MnFeCo₂Ni₂GaGe (P-4m2) was studied in r2SCAN, where its incompressibility equals 174 GPa.
B₃S₄Br (P3₁21) (start: r²SCAN) was studied in G0W0 from r²SCAN, where its lowest direct r2SCAN+G0W0 bandgap equals 5.14 eV and its ΔE_g (direct minus fundamental, G0W0 from r²SCAN) equals 0.00 eV.
Within r²SCAN+rVV10, KBaAlTe3 (Pnma) is found to have a volume of 36.4 Å^3/atom.
Ta₂NbHg (P4/nmm) was studied in r2SCAN, where its calculated density equals 14.45 g cm⁻³, its energy relative to competing phases equals 95 meV atom⁻¹, its cohesive energy equals 5.61 eV per atom and its D(E_F) equals 0.65 per eV per atom.